chromium carbide (Cr3C2) [Cmcm] was studied in WC, where its near-Fermi-level density of states (DOS, window half-width ≈ 0.4 eV) equals 0.772 states/eV per atom.

Ti2CuAl [P3m1] was studied in HISS, where its near-Fermi-level density of states (DOS, window half-width ≈ 0.4 eV) equals 0.589 states/eV per atom.

Within r²SCAN, the V_Pd^0 defect in Mg-Pd-In compound Mg5Pd4In4 [P-1] (26-atom cell) is found to have a near-Fermi-level density of states (DOS, window half-width ≈ 0.4 eV) of 0.274 states/eV per atom.

The V_Mg^0 defect in Mg-Sc-Ag compound Mg2Sc3Ag [P4/mmm] (24-atom cell) was studied in GGA-PBEsol, where its near-Fermi-level density of states (DOS, window half-width ≈ 0.4 eV) equals 1.199 states/eV per atom.

GeSi6C [Amm2] was studied in mBEEF, where its near-Fermi-level density of states (DOS, window half-width ≈ 0.4 eV) equals 0.073 states/eV per atom.

Within r²SCAN, the Pd_i^0 defect in La-Pd-Cd compound LaPdCd [P31m] (27-atom cell) is found to have a near-Fermi-level density of states (DOS, window half-width ≈ 0.4 eV) of 0.634 states/eV per atom.

Within LDA, the Ag-Cu-Al compound AgCu2Al [P4mm] is found to have a near-Fermi-level density of states (DOS, window half-width ≈ 0.4 eV) of 0.263 states/eV per atom.

Within HSE, a neutral H interstitial in Y2Sc4Ge3O2 [I4/mmm] (33-atom cell) is found to have a near-Fermi-level density of states (DOS, window half-width ≈ 0.4 eV) of 0.352 states/eV per atom.

MgAg8Sn2 [C2/m] was studied in MS-B86bl, where its near-Fermi-level density of states (DOS, window half-width ≈ 0.4 eV) equals 0.269 states/eV per atom.

Within HSEsol, the Pb_Ir defect in tantalum iridium silicide (TaIrSi) [Pnma] (1 in 8) is found to have a near-Fermi-level density of states (DOS, window half-width ≈ 0.4 eV) of 0.297 states/eV per atom.

The V_Ba^0 defect in Ba-Zn-Ga compound BaZn3Ga4 [P4/mmm] (32-atom cell) was studied in r²SCAN+SOC, where its near-Fermi-level density of states (DOS, window half-width ≈ 0.4 eV) equals 0.387 states/eV per atom.

the Ba-Sr-Mg compound Ba2Sr8Mg [C2/m] was studied in GGA-PBEsol, where its near-Fermi-level density of states (DOS, window half-width ≈ 0.4 eV) equals 1.345 states/eV per atom, its shear modulus (VRH average) equals 6.18 GPa, its modulus of elasticity (Hill average) equals 15.87 GPa, its ν_VRH equals 0.284, its vL (polycrystal) equals 2.591 km s⁻¹ and its aggregate shear-wave velocity VS equals 1.423 km s⁻¹.

Within HISS, the Zn_Fe defect in iron germanide (FeGe2) [I4/mcm] (1 in 8) (remark: doubtful: the cell isn't fully relaxed) is found to have a near-Fermi-level density of states (DOS, window half-width ≈ 0.4 eV) of 0.284 states/eV per atom, a spin polarisation near the Fermi level of 8.85 %, a total spin magnetic moment of the cell of 17.13 Bohr magnetons and a maximum spin magnetic moment on a single atom of 3.137 Bohr magnetons.

the Sr-Ag-In compound Sr3Ag9In2 [C2/m] was studied in r²SCAN, where its near-Fermi-level density of states (DOS, window half-width ≈ 0.4 eV) equals 0.406 states/eV per atom.

Within GGA-PBEsol, the V_Ni^0 defect (4-fold site) in silver nickel telluride (AgNi5Te8) [I-4m2] (28-atom cell) is found to have a near-Fermi-level density of states (DOS, window half-width ≈ 0.4 eV) of 0.608 states/eV per atom.

Within BEEF-vdW, the V_N^0 defect (site 1 of 4) in GaAl2N2As [P3m1] (48-atom cell) is found to have a near-Fermi-level density of states (DOS, window half-width ≈ 0.4 eV) of 0.145 states/eV per atom.